DFT results

## Y9InSi3S21 in R3
r2SCAN results
nearest neighbours (Si–S): 2.10 Å
nearest neighbours (In–S): 2.57 Å
nearest neighbours (Y–S): 2.68 Å

## rhombohedral Li2HfTeO6 in No. 146
r2SCAN results
nearest neighbours (Te–O): 1.91 Å
nearest neighbours (Li–O): 1.99 Å
nearest neighbours (Hf–O): 2.04 Å

## cubic Ba4CaNb3O12 in No. 229
r2SCAN results
nearest neighbours (Nb–O): 1.93 Å
nearest neighbours (Ca–O): 2.24 Å
nearest neighbours (Ba–O): 2.94 Å

## Ba2Zn2Sb3 in C2/m
r2SCAN+rVV10 results
nearest neighbours (Zn–Sb): 2.72 Å
nearest neighbours (Ba–Sb): 3.37 Å